Computed values

Formula  System  Method  Remark  Result
bare θ-TaN(0001), ending in Ta  surface Ta atom (bonded to 3 N, and to C of the adsorbate; level with the adsorbate-free surface's top heavy atom) beside reacted HCOOH (split into CH2O (on Ta) and O (on Ta)), adsorption density 1.12 nm⁻²  r²SCAN ΔSCF on r²SCAN+rVV10 geometries  its lab check passed, but had no case like this; the surface is metastable, as it has a lower form; its calibration, in a metal, may not carry over; other products may be lower  Ta 4f7/2 core-level binding energy (CLBE, Fermi-level reference, aligned to one measured peak) 22.46 eV
clean Ta(110)  surface Ta atom (bonded to 10 Ta, and to Cl of the adsorbate; level with the adsorbate-free surface's top heavy atom; one of 2 alike) beside the adsorbed product of the step AlCl3 → AlCl2* + Cl*, adsorption density 0.81 nm⁻²  r²SCAN ΔSCF on r²SCAN+rVV10 geometries  its lab check passed, but had no case like this; the product may have lower forms  Ta 4f7/2 core-level binding energy (CLBE, Fermi-level reference, aligned to one measured peak) 22.09 eV; Ta 4f7/2 chemical shift referenced to the substrate's own Ta 4f7/2 line 0.52 eV; initial-state part of BE(Ta 4f7/2) − BE(substrate Ta 4f7/2) 0.63 eV; core-hole screening contribution to the Ta 4f7/2 BE shift relative to the substrate signal -0.11 eV